First-principles data

## gaseous HfHCl, name: chlorohydridohafnium
binary-encounter-Bethe (BEB) theory on Hartree-Fock orbitals with an ωB97M-V threshold results
remark: not checked against measurements; Hartree-Fock's electronic state may differ from DFT's; spin-contaminated
kiz (Maxwellian, Te = 2 eV): 8e-16 m³/s
kiz (Maxwellian, Te = 3 eV): 4.4e-15 m³/s
kiz (Maxwellian, Te = 5 eV): 2.1e-14 m³/s
kiz (Maxwellian, Te = 10 eV): 8.2e-14 m³/s

## perovskite SrTiO3 with 4 Ba for Sr in 8 formula units, one quasi-random cell, (001) film at +1% biaxial strain, space group Ama2
PBEsol results
remark: not checked against measurements; for one orientation of the dopants
total-energy difference (strained minus stress-free cell): 5.9 meV per formula unit
average in-plane normal stress (positive in tension): 1.6 GPa

## hcp Ru(0001) roughened by 0.25 monolayer of its own atoms on random lattice sites, mean of 2 samples, 101 Å² surface cell
r²SCAN + Boltzmann transport results
remark: this method missed its lab check
diffusivity of surface scattering, 1 - p (0 if perfectly specular): 0.705
thickness-normalised excess resistivity Δρ·d for one surface of a thick film: 5.05 μΩ cm nm

## gaseous NiCp2, name: bis(cyclopentadienyl)nickel
B2GP-PLYP-D3(BJ)//ωB97X-D3(BJ) results
remark: not checked against measurements
vertical EA: 0.64 eV
adiabatic electron affinity EA_ad (anion undergoes rearrangement): 1.23 eV
VDE of the rearranged anion: 2.18 eV

## single Ru adatom on the W_0.75Co_0.25 top layer of W(110)
PBEsol results
remark: not checked against measurements; the added element's arrangement is assumed
hopping diffusion barrier E_hop along the lowest-barrier direction: 0.999 eV
activation energy for adatom exchange with a surface atom: 1.069 eV

## Li + Re system (two neutral atoms in free space), lowest electronic state found, spin-unrestricted
scalar-relativistic r²SCAN results
net unpaired electron count at an internuclear distance of 2.2 Å: 4

## reaction Si2H6* → 2 SiH3* on Si-terminated tetragonal MoSi2(112) precovered with 12.1 O per nm², 1.24 nm² cell
harmonic transition-state theory on RPBE//rev-vdW-DF2 results
remark: the layer has a lower arrangement that the search missed; the surface itself rearranges; the layer rearranges into a lower form than its reference; may include a further rebuilding of the surface; only an estimate, as no saddle converged
base-10 logarithm of the reaction probability per incident gas molecule at 300 °C, if not blocked by the layer: -29.1

## low-density a-InGaZnO₄ (ρ = 5.24 g/cm³), O atom (of a hydroxyl; neighbours Ga at 2.00 Å (which has 5 O), In at 2.16 Å (5 O); H at 0.974 Å; 0.97 Å from the defect) at interstitial H (charge -1; as a hydroxyl; nearest metals Ga at 2.5 Å, Ga at 2.7 Å, In at 2.7 Å, Ga at 3.3 Å and Zn at 3.3 Å)
r²SCAN results
remark: such values missed their lab check; a learned potential made the glass; metals trap two of the electrons, and in HSE06 such forms are almost never as stable as charge +1; includes a lasting rearrangement of the glass
C_Q(¹⁷O): -5.97 MHz
η (EFG): 0.88

## IrF₆* on Al-precovered Ir(111), 11.6 Al nm⁻², 1.03 nm² cell
r²SCAN+rVV10//rev-vdW-DF2 results
remark: the same calculation in rev-vdW-DF2 missed its lab check on clean surfaces; the surface itself rearranges; an adsorbed state may be short-lived; it may split as it lands; the search may have missed a lower arrangement of the layer
adsorption energy (negative values indicate binding): -7.47 eV

## reaction Ta((CH3)3CN)(NH)* → Ta((CH3)3CN)N* + H* on N-terminated ε-TaN(10-11)
harmonic transition-state theory on rev-vdW-DF2 results
remark: this method missed its lab check on barriers
base-10 logarithm of the forward reaction rate constant in s⁻¹ at 200 °C: 5.5
base-10 logarithm of the forward reaction rate constant in s⁻¹ at 300 °C: 6.7
base-10 logarithm of the forward reaction rate constant in s⁻¹ at 400 °C: 7.6
log10 of the reverse rate constant in s⁻¹ at 300 °C, per site at unit coverages: -0.4

## SiCl adsorbate on Mo₅Si₃(110), Si-terminated
rev-vdW-DF2 results
shortest Si–Mo bond length between adsorbate and surface: 2.41 Å
shortest bond from adsorbate Si to surface Si: 2.65 Å
Si–Cl bond distance in the adsorbate: 2.06 Å

## aqueous scission of the silicon–nitrogen bond in Si(OH)₃-N(CH₃)₂ (a molecular model for SiCN) by HF in the presence of H₃O⁺, 3 further explicit waters, etchant at 1 mol/L, its parts already together, associative path
r²SCAN-D4/SMD//B3LYP-D4 results
remark: this method missed its lab check; the change with temperature is unreliable; ωB97M-V's Si-N barriers are far below those from measured etch rates
log10(k_Eyring/s⁻¹) per bond at 80 °C with 1 mol/L pre-associated etchant: 8.3

## adsorbed AlH(CH₃) on NiAl(110) (mixed Al/Ni termination, CO precoverage 8.5 nm⁻²), 0.94 nm² cell
r²SCAN+rVV10//rev-vdW-DF2 results
remark: the same calculation in rev-vdW-DF2 missed its lab check on clean surfaces; the layer rearranges into a higher form than its reference, and a lower one may exist
reaction energy for formation from Al(s) and CH₄(g): 0.22 eV

## oxygen vacancy in amorphous In–Ga–Zn–O (In:Ga:Zn = 1:2:1)
DD-PBE0 results
remark: a learned potential made the glass; not checked against measurements
σ of ε(+2/0) over sites: 0.37 eV
σ of ε(+2/0) over sites, after any downhill hop at each charge: 0.38 eV
site-to-site standard deviation of the ε(+2/0) charge-transition level, both charge states at the same site: 0.34 eV

## Ti-substituted Pca2₁ Hf₀.₅Zr₀.₅O₂, 6.25% of cation sites, clamped to the polar phase's (001) plane at +3% biaxial strain, in its own lowest orientation, one quasi-random Hf15Zr15Ti2O64 cell
r²SCAN+rVV10 results
unit-cell volume per cation site: 34.52 Å^3
σ∥ (mean in-plane stress, tensile positive): 7.3 GPa

## N on O's site in amorphous In-Ga-Zn oxide (In:Ga:Zn = 2:1:1)
DD-PBE0 results
remark: a learned potential made the glass; not checked against measurements, and a related check on crystals missed
standard deviation over sites of the reaction energy for filling the O vacancy from ½N₂ (charge 0 when empty, -1 when filled, Fermi level at the CBM): 0.56 eV
standard deviation over sites of the reaction energy for filling the O vacancy from ½N₂ (charge +2 when empty, -1 when filled, Fermi level at the CBM): 0.67 eV

## perovskite CaTiO3 with 2 La for Ca and 2 Al for Ti in 8 formula units, one quasi-random cell, stress-free, space group P1, pseudocubic axes a ≤ b ≤ c
PBEsol results
remark: not checked against measurements; the perovskite cell's tilts and polarity may come from its cation order; the cell is polar, so this may be a frozen ferroelectric's response; includes local shifts around the defects
formal-charge ionic polarization: 5.9 μC/cm²

## polar orthorhombic Hf₀.₅Zr₀.₅O₂(111) thin film (space group Pca2_1) with platinum (111) top and bottom electrodes shorted together, 6 cation planes thick, ordered alloy, fcc Pt strained to fit the film, abrupt single-domain model, polarization counted from cubic fluorite
RPBE on r²SCAN+rVV10 geometries results
remark: the same calculation in HSE06 missed its lab check; an electrode reconstructed
conduction-band offset from the electrode Fermi level (P away from the interface): 2.15 eV
electron barrier height for polarization directed toward the interface: 2.17 eV
Schottky barrier for holes ΦBp (P away from the contact): 1.98 eV
EF − EV at the interface that the polarisation points towards: 1.96 eV

## surface reaction CH₃C(CH₂)(CH₃)NH₂_ads → CH₃C(CH)(CH₃)NH₂_ads + H_ads on single-crystal Cu(111)
RPBE//rev-vdW-DF2 results
forward activation barrier from the adsorbed reactant: 1.31 eV

## a-SiO₂ (4.1 OH/nm²), reaction CF3C2H4SH → C3H4F3S* + H* (by S-H scission, opening one of the surface's Si-O bonds), 1.45 nm² cell
ωB97M-V//r²SCAN+rVV10 results
remark: not checked against measurements; one patch of a glass that a learned potential made; the slab has a lower form
adsorbed-product state energy with respect to the isolated reactants: -0.48 eV

## cubic BAs (space group F-43m), interstitial Li, charge +1, no free-carrier scattering, 1e20 defects/cm³
PBEsol (partly with r²SCAN force constants) + T-matrix and Boltzmann transport results
remark: the same calculation in r2SCAN missed its lab check on dopants that give free carriers
defect contribution to the mean phonon scattering rate at 1.5 THz: 0.037 ns⁻¹
defect contribution to the mean phonon scattering rate at 2 THz: 0.13 ns⁻¹
defect contribution to the mean phonon scattering rate at 3 THz: 0.92 ns⁻¹
defect contribution to the mean phonon scattering rate at 4 THz: 8.1 ns⁻¹
defect contribution to the mean phonon scattering rate at 6 THz: 35 ns⁻¹
defect contribution to the mean phonon scattering rate at 8 THz: 40 ns⁻¹

## HfO₂/GaN(0001) interface, Hf atom (bonded to 4 O at 2.03 to 2.25 Å and 1 N at 2.21 Å; 1.1 Å into the amorphous HfO2 from the interface at the N face (000-1) of GaN) in a stack
HSE06 results
remark: one small model of the interface
IAO partial charge on Hf in the ground state: 1.60 e

## reaction Ti(N(CH3)2)2* → Ti(CH3NCH2)(N(CH3)2)* + H* on Si/Ti-terminated C54-TiSi2(131) (axes a < b < c)
r²SCAN+rVV10//rev-vdW-DF2 results
remark: this method puts whole depositions too far uphill
reaction energy at infinite separation of the adsorbed species: 0.20 eV

## wurtzite ZnO doped with 41.7% Cd on the cation sites, stress-free, one quasi-random Zn28Cd20O48 cell
r²SCAN+rVV10 results
crystallographic density: 6.287 g/cc

## Nb-substituted ZnO (P63mc, Zn-site dopant fraction 2.78%, dopant concentration 1.2×10²¹ cm⁻³), periodic array of neutral dopants, at the undoped r2SCAN lattice, site symmetry m, no spin-orbit coupling
HSE06 on r²SCAN geometries results
remark: not checked against measurements; another form is close in energy, and other methods may prefer it
EF − E_CBM of the pure host at equal electron concentration with a homogeneous compensating background charge: 1.214 eV

## vacant O site near the interface of the HfO₂/SiO₂ stack on the (001) face of Si, 4.5 Å into the amorphous HfO2 from interface 2, the first interface of SiO2 with HfO2, total charge 0, reaction: the O vacancy + H2 → 2 H on its cations
r²SCAN results
remark: one path at one site in one model; not checked against measurements
energy of the reaction-path starting point relative to the neutral site and H₂ at infinite separation: 0.11 eV
apparent activation energy relative to the separated neutral site and gas-phase H₂: 0.39 eV
energy of the reaction-path end point relative to the neutral site and H₂ at infinite separation: -1.54 eV

## monoclinic (P21/c) ZrO2 with Fe on 12.5% of the cation sites and compensating vacancies on 3.12% of the O sites, stress-free, one quasi-random Zr28Fe4O62 cell
r²SCAN+rVV10 results
remark: not checked against measurements
min(apc, bpc, cpc): 5.094 Å
intermediate pseudo-cubic cell parameter: 5.206 Å
pseudocubic long-axis length: 5.257 Å

## hydroxylated m-ZrO₂(1̄11) with 4.5 bridging OH/nm², reaction [C2H5O]* + Ru(EtCp)2 → EtCp* + [C2H5O]Ru(EtCp) (Ru(EtCp)2 = bis(ethylcyclopentadienyl)ruthenium) at a full inhibitor layer of ethanol (bound by EtOH + OH* → C2H5O* + H2O; 4.5 per nm²), less one molecule per cell,, 1.33 nm² cell
optB88-vdW//r²SCAN+rVV10 results
remark: not checked against measurements; the separated products may be too high
ΔE_rxn (separated reactants → separated products): 2.79 eV

## gas-phase reaction CH2NCCH → CH2N + CHC
CCSD(T)//PBE0-D3(BJ) results
remark: not checked against measurements
reaction enthalpy at 298 K: 437.7 kJ mol⁻¹

## gas-phase dissociative ionization e⁻ + InMe(dmae) → InMe + dmae⁺ (rearranged) + 2 e⁻, dmae: 2-dimethylaminoethoxo
ωB97M-V//ωB97X-D3(BJ) results
remark: not checked against measurements
thermodynamic threshold energy at 0 K: 7.22 eV

## the transition state for diffusion of N into the Al/Sc-terminated Al3Sc(111) surface, 1.1 N atoms/nm², between its most stable site on the surface and that up to 2.15 Å deep
rev-vdW-DF2 results
vibrational wavenumber of N in the frozen host (lower of two modes normal to the path): 492 1/cm
wavenumber ν̃ of the higher of two localised N modes across the path in a static lattice: 595 1/cm

## bare TiN(100) versus amorphous Si3N4 with 4.3 NH2 and 4.3 NH per nm², initial uptake of RuO4 after the inhibitor N,N-dimethylaniline (100 Pa; a full layer wherever it stays), precursor at 10 Pa
transition-state theory on r²SCAN+rVV10 (no better than guessing on published processes) results
remark: this method missed its lab check on sticking probabilities; first steps on ideal surfaces, not a film's selectivity; one patch of a glass that a learned potential made; the limits are for a further step that takes 1 s or no time; the slab has a lower form; this approach missed its lab check on selectivity
lower limit of log10(uptake rate on TiN(100) / uptake rate on Si₃N₄) at 150 °C: 7.5
lower limit of log10(uptake rate on TiN(100) / uptake rate on Si₃N₄) at 250 °C: 6.9
lower limit of log10(uptake rate on TiN(100) / uptake rate on Si₃N₄) at 350 °C: 6.4
upper estimate of the log10 relative uptake rate, TiN (100) versus Si₃N₄, at 150 °C: 10.4
upper estimate of the log10 relative uptake rate, TiN (100) versus Si₃N₄, at 250 °C: 9.2
upper estimate of the log10 relative uptake rate, TiN (100) versus Si₃N₄, at 350 °C: 8.4